Within r2SCAN on HSE06 geometries, a technetium substitutional (Tc<sub>Si</sub>) in Si (charge +1, spin 1, about Td symmetry, nucleus: Si with 4 Si at 2.35 to 2.37 Å, 3.89 Å from the atom with the most spin, mean of 12 alike) (remark: not fully relaxed) is found to have a Voronoi atomic spin population ρ of 0.021 electrons.